We ran r2SCAN meta-GGA on AuSn/SiGe(110) and found that its interface energy per unit area is 0.66 J m-2.

When HfGa2 on GaAs(001) is calculated with r2SCAN meta-GGA, the interface energy per unit area is 0.64 J m-2.

We ran r2SCAN meta-GGA on Pd/InP(110) and found that its interface energy per unit area is -1.95 J m-2.

When Pd3P on GaSb(110) is calculated with r2SCAN meta-GGA, the interface energy per unit area is 0.43 J m-2.

We ran r2SCAN meta-GGA on TiSb$_2$/6H-SiC(000-1) and found that its interface energy per unit area is 1.87 J m-2.

We ran r2SCAN meta-GGA on Y on diamond(111) and found that its interface energy per unit area is 1.86 J m-2.

When MoP/c-BN(110) is calculated with r2SCAN meta-GGA, the interface energy per unit area is 4.47 J m-2.

When NbGe$_2$/ZnO(000-1) is calculated with r2SCAN meta-GGA, the interface energy per unit area is 1.70 J m-2.

When NbB/4H-SiC(0001) is calculated with r2SCAN meta-GGA, the interface energy per unit area is 2.88 J m-2.

We ran r2SCAN meta-GGA on MgRh/Si(111) and found that its interface energy per unit area is -0.85 J m-2.

We ran r2SCAN meta-GGA on CoSn$_2$/ZnSe(001) and found that its interface energy per unit area is 0.52 J m-2.

We ran r2SCAN meta-GGA on ScIr$_2$/AlN(10-10) and found that its interface energy per unit area is 1.91 J m-2.

When Ir/GaP(110) is calculated with r2SCAN meta-GGA, the interface energy per unit area is 0.62 J m-2.

When TaRu on c-BN(110) is calculated with r2SCAN meta-GGA, the interface energy per unit area is 2.83 J m-2.

We ran r2SCAN meta-GGA on Al/β-Ga$_2$O$_3$(010) and found that its interface energy per unit area is -2.82 J m-2.

When PtSi/Si(001), with La segregated at the interface is calculated with r2SCAN meta-GGA, the interface energy per unit area is 0.30 J m-2.